Simulation summary

Q: What does RPBE//r2SCAN+rVV10 give for the reaction Hf* + 4 F* + 4 CH3OH(g) → Hf vacancy + Hf(OCH3)4(g) + 4 HF(g) at a top Hf atom (originally bonded to 6 F) on non-crystalline HfF₄ (1.39 nm^2 surface supercell) (remark: r2SCAN+rVV10 missed its lab check on which materials etch; one site of one small amorphous model)?
A: The net reaction energy per atom removed is 2.81 eV.

Q: What does binary-encounter-Bethe (BEB) theory on G0W0 levels//ωB97X-D3(BJ) give for gaseous AlMe2(OPh) (name: dimethyl(phenoxo)aluminium) (remark: not checked against measurements)?
A: The kiz (Maxwellian, Te = 2 eV) is 8.3e-16 m³/s, the kiz (Maxwellian, Te = 3 eV) is 6e-15 m³/s, the kiz (Maxwellian, Te = 5 eV) is 3.6e-14 m³/s and the kiz (Maxwellian, Te = 10 eV) is 1.8e-13 m³/s.

Task: estimate the r2SCAN ΔSCF on r2SCAN+rVV10 geometries result for a Cl atom (bonded to W, and to 2 Rh of the surface; Cl-W 2.89 Å, Cl-surface Rh 2.43 to 2.45 Å) of intact adsorbed WOCl4 on pristine Rh(111) (θ = 1.01 nm⁻²) (remark: its lab check passed, but had no case like this; partly dissociated, with a bond stretched by over 18%; at best metastable, as a reacted form is lower).
Answer: binding energy of the Cl 2p3/2 photoemission line (zero at the Fermi level, calibrated using one measured line) 198.36 eV

Q: What does optB86b-vdW on r2SCAN geometries give for a Taᵢ center in hexagonal HfB₂ (hafnium diboride) (space group P6/mmm, no. 191) (remark: not checked against measurements; may not be converged with the cell's size; it pushes an atom of B off its site)?
A: The solution energy of Ta relative to bulk Ta is 14.24 eV.

Q: What does r2SCAN on r2SCAN+rVV10 geometries give for a C atom (bonded to 2 H, C and Si) of intact adsorbed (3-aminopropyl)triethoxysilane on Ru(0001) with 1 ML of H in fcc sites (θ = 0.63 nm⁻²) (remark: at best metastable, as a reacted form is lower)?
A: The ground-state Bader charge of C is -0.66 e.

Q: What does LAK ΔSCF on r2SCAN geometries give for the O atom (of those within 4 Å) whose 1s level changes most at interstitial H (charge -1) in amorphous gallium zinc oxide with an atomic Ga:Zn ratio of 1:1 (remark: not checked against measurements; a learned potential made the glass; some sites aren't minima in HSE06; some sites include a lasting rearrangement of the glass; most sites probably have a lower form)?
A: The O 1s XPS BE shift variability between sites (1 SD, n = 34) is 0.44 eV.

Q: What does PBEsol on HSE06 geometries give for the (C_O + La_Hf) complex in polar orthorhombic hafnium oxide (space group Pca2₁, no. 29) (charge 0, spin 1/2, on the O site with 4 Hf at a mean 2.18 Å, about C1 symmetry, nucleus: Hf with 6 O at 2.05 to 2.17 Å and 1 C at 2.57 Å, 2.57 Å from the atom with the most spin) (remark: the electron may be partly the host's own; the isotropic part lacks core polarization)?
A: The isotropic hyperfine coupling constant of ¹⁷⁷Hf is 49.0 MHz and the dipolar ¹⁷⁷Hf hyperfine coupling constant T (A∥ = a_iso + 2T) is 7.53 MHz.

Task: estimate the r2SCAN+rVV10 result for the reaction O-W(NtBu)2(NMe2)* + H → O-W(NtBu)2* + HNMe2 (ligand's removal by a hydrogen atom; following O-H* + W(NtBu)2(NMe2)2 → O-W(NtBu)2(NMe2)* + HNMe2; the grafted W is bonded to one O of the surface) on α-cristobalite SiO₂(101) with a single-silanol surface concentration of 4.9 × 10¹⁴ cm⁻² (slab area 1.63 nm² per cell) (remark: charges from the smooth valence density).
Answer: net charge on the reacting W atom from Bader analysis of the transition state 2.30 e, net charge on the reacting N atom from Bader analysis of the transition state -1.07 e and net charge on the reacting H atom from Bader analysis of the transition state -0.02 e

Q: What does r2SCAN meta-GGA give for cubic BAs (boron arsenide) (space group F4̄3m, no. 216) (sheared along [112̄] on the (111) plane with hydrostatic pressure held at 4 GPa, remaining stresses relaxed, stress and strain referenced to the hydrostatically compressed crystal)?
A: The strain normal to the shear plane at 1.4% shear strain is 0.0 %, the strain normal to the shear plane at 3.5% shear strain is 0.0 %, the strain normal to the shear plane at 7% shear strain is 0.2 %, the strain normal to the shear plane at 10.5% shear strain is 0.3 %, the strain normal to the shear plane at 14% shear strain is 0.5 % and the strain normal to the shear plane at 17.5% shear strain is 0.6 %.

Q: What does r2SCAN on HSE06 geometries give for a Pt_Si center in 4H-silicon carbide (4H polytype, charge 0, spin 1, on the hexagonal site of Si, about Cs symmetry, nucleus: C with 4 Si at 1.88 to 1.89 Å, 4.75 Å from the atom with the most spin, mean of 2 alike) (remark: the ground state is unsure)?
A: The integrated spin magnetization in the atom's Voronoi volume is 0.020 electrons.

Q: What does harmonic transition-state theory on rev-vdW-DF2 give for the reaction Al(Me-amd)I2* → AlI2* + Me-amd* on Al-terminated Ni2Al3(10-11) (Me-amd: N,N'-dimethylacetamidinate) (remark: this method missed its lab check on barriers; only an estimate, as no saddle converged)?
A: The log10 of the backward rate constant in site⁻¹ s⁻¹ at 300 °C and unit coverages is 1.4 and the reactive sticking coefficient at 300 °C (log10) is 0.0.

Task: estimate the TASK on r2SCAN geometries result for InP (F-43m) with F on 3.12% of the P sites (6.1×10²⁰ cm⁻³) (periodic array of neutral dopants, at the undoped r2SCAN+rVV10 lattice, site symmetry mm2, no spin-orbit coupling) (remark: not checked against measurements; another form is close in energy, and other methods may prefer it).
Answer: doped-to-undoped conduction band velocity ratio at the filling level for one electron per dopant, corrected for supercell band folding 1.01, conduction-band unfolding weight at the nominal Fermi energy for one electron per impurity 84 %, projection of the conduction band onto F atoms at the Fermi energy for one electron per dopant atom 0.5 % and projected weight of the undoped conduction band on the atom to be replaced, at the level one electron per dopant would reach 1.4 %